Computed values

formula & space group & case & method & remark & result \\
\hline
V3Cr2Ru & P4/mmm & (101) surface, 11.0 Å film & r2SCAN+rVV10 & - & density of states within about 0.2 eV of the Fermi level 0.883 states/eV per atom \\
Ni5GaSe8 & I-4m2 & neutral Ni interstitial, 28-atom cell & r2SCAN meta-GGA & - & largest shift of a host atom 0.232 Å \\
L12 VCo$_{3}$ & - & Hf$_\text{V}$ center, 25% Hf substitution & optB86b-vdW & - & density of states within about 0.4 eV of the Fermi level 1.133 states/eV per atom \\
NbIr(001) surface & Pmma, No. 51 & 9.6 Å thick film & DFT (PBEsol) & - & mean distance to the nearest neighbour 2.704 Å; distance between the film's outermost nuclei 8.708 Å; shortest distance between two atoms 2.676 Å \\
Y$_{6}$PdIn$_{2}$ & P$\bar{6}$2m, No. 189 & Vac$_\text{In}^{0}$ center, supercell of 27 atoms & r2SCAN meta-GGA & - & density of states within about 0.4 eV of the Fermi level 1.288 states/eV per atom \\
lead(IV) oxide & Pnma, No. 62 & Au$_\text{Pb}$ center, 1-in-8 replacement & DFT (PBEsol) & - & density of states within about 0.4 eV of the Fermi level 0.161 states/eV per atom \\
Ta$_{2}$Cr$_{2}$O$_{11}$ & R$\bar{3}$m, No. 166 & - & rVV10 & - & bulk modulus 46 GPa \\
HfNb$_{4}$N$_{5}$(100) surface & I4/m, No. 87 & 14.1 Å thick film & rev-vdW-DF2 & - & calculated band gap 0.00 eV \\
Ca$_{2}$Ti$_{2}$SnO$_{8}$(110) surface & C2/m, No. 12 & 10.5 Å thick film & HSE06 hybrid DFT & - & mean distance to the nearest neighbour 1.943 Å; distance between the film's outermost nuclei 9.340 Å; shortest distance between two atoms 1.698 Å \\
HoNa3Cl6(010) slab & P21/c & thickness t = 7.2 Å & DFT (PBEsol) & - & ionization potential 6.38 eV \\
TaRuSi(010) surface & Pnma, No. 62 & 5.8 Å thick film & DFT (PBEsol) & - & surface energy 3.11 J/m² \\
TiRuAl$_{5}$ & P4/mmm, No. 123 & Vac$_\text{Ti}^{0}$ center, supercell of 28 atoms & HSE06 hybrid DFT & - & density of states within about 0.4 eV of the Fermi level 0.298 states/eV per atom \\
La3Ni2Ge2 & Immm & - & SevenNet-l3i5 (machine-learned potential) & - & volume 23.8 Å³ per atom \\
HfZr$_{2}$Fe$_{4}$Co$_{5}$ & P1, No. 1 & - & PET-OMat-S (machine-learned potential) & - & transverse speed of sound in a polycrystal 2.574 km/s; elastic Debye temperature 359.1 K \\
Fe2P2O7 & P21/c & (010) surface, 4.9 Å film & HSE06 hybrid DFT & - & calculated band gap 3.94 eV \\
Co$_{3}$Ni$_{2}$ & R$\bar{3}$m, No. 166 & - & DFT (PBEsol) & - & volume 10.4 Å³ per atom \\
Ir$_{7}$In & Fm$\bar{3}$m, No. 225 & Vac$_\text{Ir}^{0}$ center (next to 2 In and 10 Ir), 32-site supercell, μ_Ir at the Ir-rich limit & HSE06 hybrid DFT & doubtful: it includes the strain energy of another functional's geometry & formation energy 1.89 eV \\
CaC2-type barium peroxide & - & Si$_\text{O}$ center, 1-in-16 replacement & DD-RSH-CAM & - & calculated gap between filled and empty levels 2.866 eV; net spin moment of the cell 2 μB; largest spin moment on one atom 0.181 μB \\
MgHfPt$_{2}$Sb$_{2}$(110) surface & I$\bar{4}$2d, No. 122 & 4.5 Å thick film & r2SCAN meta-GGA & - & electron affinity 3.90 eV \\
CoAu2CuSn4 & P2/m & Pt substituting for Cu, 1 in 4 & GAM & - & density of states within about 0.4 eV of the Fermi level 0.492 states/eV per atom \\
Ti$_{2}$NbIn(001) surface & Cmcm, No. 63 & 7.1 Å thick film & r2SCAN meta-GGA & - & calculated band gap 0.00 eV \\
Fe2CoPt2Ni & P4mm & (110) surface, 3.7 Å film & HSE06 hybrid DFT & - & calculated band gap 0.00 eV \\
orthorhombic copper zinc silicon sulfide & - & Re$_\text{Si}$ center, 1-in-4 replacement & MS0 & - & net spin moment of the cell 0.999 μB; largest spin moment on one atom 0.568 μB \\
Ta$_{4}$AlGe & I422, No. 97 & - & rev-vdW-DF2 & - & density of states within about 0.2 eV of the Fermi level 0.607 states/eV per atom \\
PtAg$_{3}$(311) surface & Pm$\bar{3}$m, No. 221 & 4.8 Å thick film & EAM (force field) & - & surface energy 1.26 J/m² \\
Au5Ag & P-62m & (10-10) surface, 12.9 Å film & r2SCAN meta-GGA & - & surface energy 1.07 J/m² \\
YTaAl & P4/nmm, No. 129 & Ta$_\text{Al}^{0}$ center, 24 atoms per supercell, pure elements as reference & OFR2 & doubtful: it includes the strain energy of another functional's geometry & formation energy 2.09 eV \\
CrFeSb4 & P2/m & (110) surface, 8.3 Å film & DFT (PBEsol) & - & density of states within about 0.2 eV of the Fermi level 0.751 states/eV per atom; spin polarisation near the Fermi level -16.05 %; largest spin moment on one atom 2.951 μB \\
MgZn$_{3}$Ga$_{2}$ & Immm, No. 71 & - & DFT (PBEsol) & - & density of states within about 0.4 eV of the Fermi level 0.283 states/eV per atom \\
Mg$_{9}$AgIn$_{2}$ & P4/mmm, No. 123 & Ag$_\text{In}^{0}$ center, 48 atoms per supercell, pure elements as reference & DFT (PBEsol) & - & formation energy 0.13 eV \\
Rh$_{6}$NiPt & Cmmm, No. 65 & - & HSE06 hybrid DFT & doubtful & highest zone-centre vibration of the computed cell 236.9 cm⁻¹ \\
Bi$_{5}$SbS$_{4}$Te$_{5}$ & P3m1, No. 156 & - & MS1 & doubtful: it includes the strain energy of another functional's geometry & formation energy -0.18 eV per atom \\